DFT results

Calculations on interstitial O atom in the vicinity of the a-Al2O3/a-InGa3Zn2O8 interface (4.4 Å past interface 1 into the amorphous InGa3Zn2O8, for q = +2 bound to 1 In + 2 O, for q = -2 bound to 1 Ga + 1 In + 1 Zn) with DFT-r2SCAN (remark: one site in one model; the glass itself may hold the carrier; its depth differs with its charge; the same calculation in HSE06 missed its lab check) yield a transition level above valence band of amorphous InGa3Zn2O8 (+2/+1) of 0.08 eV and a transition level above valence band of amorphous InGa3Zn2O8 (+1/0) of 0.26 eV.
With DFT-HSE06, we obtain for Ga on Hf's site near the interface of amorphous HfO2 on amorphous InGa3Zn2O8 (6.1 Å into the amorphous HfO2 from interface 1, at a site bonded to 7 O) (remark: one site in one model; includes a wider rearrangement of the stack; involves a charge at which the stack's own anions bond to each other; this method missed its lab check) a transition level above valence band of amorphous InGa3Zn2O8 (+2/+1) of 1.45 eV, a transition level below conduction band of amorphous InGa3Zn2O8 (+2/+1) of 1.41 eV, a transition level above valence band of amorphous HfO2 (+2/+1) of 0.93 eV, a transition level below conduction band of amorphous HfO2 (+2/+1) of 4.62 eV, a transition level above valence band of amorphous InGa3Zn2O8 (+1/-1) of 1.80 eV and a transition level below conduction band of amorphous InGa3Zn2O8 (+1/-1) of 1.06 eV.